1. freestanding (210)-oriented antipolar Pbca ZrO₂ thin film with a thickness of 8 cation layers, bare slab, Miller indices for a 10.1 × 5.3 × 5.1 Å cell: one-shot HSE06 on r2SCAN+rVV10 orbitals and geometries (remark: not checked against measurements; the k-mesh can miss a band edge) ionization energy averaged over both surfaces 6.65 eV, mean electron affinity of the two faces 1.47 eV, computed bandgap (counting any surface states) 5.18 eV
2. T-phase (P42/nmc) HfO₂ (101) film with 5 layers of metal ions and vacuum on both sides, orientation given for a 3.6 × 3.6 × 5.2 Å bulk cell, top and bottom each with 1 × (O exchanged for 2 F) per 45 Å²: r2SCAN+rVV10 (remark: not checked against measurements; it may have no barrier to the lower form; only metastable; the k-mesh can miss a band edge) ionization energy averaged over both surfaces 8.25 eV, mean electron affinity of the two faces 3.21 eV, computed bandgap (counting any surface states) 5.04 eV
3. free-standing (111) slab of polar orthorhombic (Pca21) Hf₀.₅Zr₀.₅O₂ with 5 cation layers, [001] polar axis, layer-by-layer Hf/Zr ordering, biaxial strain ε = +3%, adsorbate-free: one-shot HSE06 on r2SCAN+rVV10 orbitals and geometries (remark: this method missed its lab check; the k-mesh can miss a band edge) bulk-referenced ionization potential of the positively polarized surface 7.55 eV, ionization energy from the bulk VBM at the negative polar surface 8.07 eV